Calculated properties

At the HSE06 level, P2Se3 [P21/c] shows a computed E_g (monolayer) of 2.85 eV.
At the HSE06 level, orthorhombic SnTe [Cmcm] shows a computed E_g (monolayer) of 1.02 eV.
At the HSE06 level, orthorhombic Y(SeH)Se [Pmn21] shows a computed E_g (monolayer) of 2.60 eV.
According to r²SCAN+U+rVV10, triclinic ZnCr2F12 [P-1] has a computed E_g (monolayer) of 0.94 eV and a computed smallest monolayer direct gap within a single spin channel of 0.95 eV.
According to HSE06, rhombohedral Bi2GeTe4 [R-3m] has a computed E_g (monolayer) of 1.42 eV.
At the HSE06 level, trigonal MnFe2I6Br2 [P-3] shows a computed E_g (monolayer) of 1.99 eV.
According to HSE06, GeSb [C2/m] has a computed E_g (monolayer) of 1.74 eV.
According to r²SCAN+rVV10, rhombohedral UOCl [R-3m] has a computed E_g (monolayer) of 0.00 eV.
At the HSE06 level, monoclinic Na2BiCl6 [C2/m] shows a computed E_g (monolayer) of 0.93 eV.
According to HSE06, orthorhombic YSeI [Pmmn] has a computed E_g (monolayer) of 3.28 eV.
At the r²SCAN+rVV10 level, rhombohedral MnS2 [R-3m] shows a computed E_g (monolayer) of 0.55 eV and a computed smallest monolayer direct gap within a single spin channel of 0.80 eV.
According to r²SCAN+U+rVV10, orthorhombic NiPt2F11 [Ibam] has a computed E_g (monolayer) of 0.00 eV and a computed monolayer band gap in one spin channel of 2.41 eV.
At the r²SCAN+rVV10 level, rhombohedral Ca3MgI8 [R-3m] shows a computed E_g (monolayer) of 3.93 eV and a computed monolayer band gap with spin-orbit coupling of 3.59 eV.
At the HSE06 level, monoclinic Pb2CdO2Cl2 [C2/m] shows a computed E_g (monolayer) of 4.22 eV.
At the r²SCAN+rVV10 level, monoclinic KGeF3 [P21/m] shows a computed E_g (monolayer) of 5.14 eV and a computed E_g,dir (monolayer) of 5.40 eV.
According to HSE06, triclinic NbS3 [P-1] has a computed E_g (monolayer) of 1.27 eV.
At the r²SCAN+rVV10 level, monoclinic MgCd2Br6 [C2/m] shows a computed E_g (monolayer) of 4.11 eV and a computed E_g,dir (monolayer) of 4.18 eV.
At the HSE06 level, BaCa3Br8 [R-3m] shows a computed E_g (monolayer) of 6.17 eV.
According to HSE06, monoclinic AgAsSe3F6 [C2/m] has a computed E_g (monolayer) of 2.74 eV.
At the HSE06 level, trigonal Sc2Se3 [P-3m1] shows a computed E_g (monolayer) of 2.31 eV.
At the HSE06 level, GeAsSe [C2/m] shows a computed E_g (monolayer) of 1.31 eV.
At the HSE06 level, trigonal InSiTe3 [P-31m] shows a computed E_g (monolayer) of 1.47 eV.
At the r²SCAN+rVV10 level, monoclinic CuGeS3 [P21/m] shows a computed E_g (monolayer) of 0.00 eV.
At the HSE06 level, triclinic ScPSe3S [P-1] shows a computed E_g (monolayer) of 2.27 eV.